{"compound": "InAl5Sb6", "space_group": "Pm", "system": "+1% biaxial strain in the (001) plane, other dimensions held", "method": "LDA", "remark": "doubtful: the result may have an error that comes from the set-up or the analysis", "electron effective mass m* [m₀]": 0.15}
{"compound": "SrLi2Pd", "space_group": "Cmcm", "method": "HSE06", "atomic volume [Å³/atom]": 24}
{"compound": "Lu2O5Sr2", "space_group": "P4/mmm", "method": "LDA", "electron effective mass m* [m₀]": 0.35}
{"compound": "Br2C4F6Te", "space_group": "C2/c", "method": "SevenNet-0+D3(BJ) (machine-learned potential)", "formation energy [eV per atom]": -0.8}